According to DFT-r2SCAN, a monoclinic Nb3Os2CuSn3(11-1) slab in Cc, monoclinic (remark: may be polar) has a surface energy of 2.0 J/m².

According to r²SCAN+rVV10, the (111) facet of scrutinyite (lead(IV) oxide) has a surface energy of 1.2 J/m².